formula & space group & theory & spectral width of the hyperbolic regime [eV] & mean imaginary dielectric constant ε₂ due to interband transitions at wavelengths of 800 to 2500 nm \\
\hline
CaZn & Cmcm, no. 63 & r2SCAN & 0.00 & 29 \\
Ag$_2$GaS$_3$ & Imm2, no. 44 & r2SCAN & 0.17 & 11 \\
La$_4$Ni$_2$Ag & Cmcm, no. 63 & r2SCAN & 0.00 & 50 \\
In$_2$Ga$_4$Sn$_3$ & C2/m, no. 12 & r2SCAN & 0.00 & 83 \\
Ca4Mg3Ir2 & C2/m & r2SCAN & 0.00 & 32 \\
Pd3BiSb & C2/m & r2SCAN & 0.00 & 45 \\
ThPtAl & P-62m, no. 189 & r2SCAN & 0.00 & 32 \\
MgNiAl & Imma, no. 74 & r2SCAN & 0.00 & 35 \\
CaMgCu$_2$ & R-3m, no. 166 & r2SCAN & 0.00 & 26 \\
Sr$_2$Au$_5$Ge & I4mm, no. 107 & r2SCAN & 0.00 & 38 \\
La$_4$Ni$_2$Cu$_5$ & P2/m, no. 10 & r2SCAN & 0.00 & 40 \\
MgPd$_3$B & Cm, no. 8 & r2SCAN & 0.00 & 38 \\
YMg$_3$Ag$_2$ & P6$_3$/mmc, no. 194 & r2SCAN & 0.00 & 40 \\
Ti$_3$Al$_5$ & Cmmm, no. 65 & r2SCAN & 0.00 & 40 \\
Zr$_6$IrSn$_2$ & P-62m, no. 189 & r2SCAN & 0.00 & 30 \\
Au2GeBi & R-3m & r2SCAN & 0.00 & 58 \\
Ni6PtB3 & P21/m & r2SCAN & 0.00 & 47 \\
CrSbS$_2$ & R-3m, no. 166 & r2SCAN & 0.80 & 4.0 \\
HgIn$_8$ & I4/mmm, no. 139 & r2SCAN & 0.00 & 32 \\
CaPd2Al3 & Cmcm & r2SCAN & 0.00 & 33 \\
BaAu2Ga & Pnma & r2SCAN & 0.00 & 39 \\
Ca3In2Ga2 & C2/m & r2SCAN & 0.43 & 23 \\
Ag$_3$Te$_2$ & P4mm, no. 99 & r²SCAN+rVV10 & 0.00 & 10 \\
Sr$_2$Pd$_4$AuSn$_3$ & P-4m2, no. 115 & r2SCAN & 0.00 & 33 \\
La2RuZn2 & C2/m & r2SCAN & 0.00 & 42 \\
MgAg$_2$Ge & P4/mmm, no. 123 & r2SCAN & 0.00 & 13 \\
CaLa$_3$Cu$_4$ & P4/mmm, no. 123 & r2SCAN & 0.00 & 30 \\
NiPdTe$_2$ & P-1, no. 2 & r2SCAN & 0.00 & 35 \\
Mg$_2$Zr$_3$PdPt$_2$Al & Amm2, no. 38 & r2SCAN & 0.00 & 36 \\
CsRbAgCl4 & Cmcm & r²SCAN+rVV10 & 0.89 & 3.7 \\
ScPt$_2$In & Cmcm, no. 63 & r2SCAN & 0.00 & 41 \\
La$_2$Mg$_2$Al$_{15}$ & R-3m, no. 166 & r2SCAN & 0.00 & 85 \\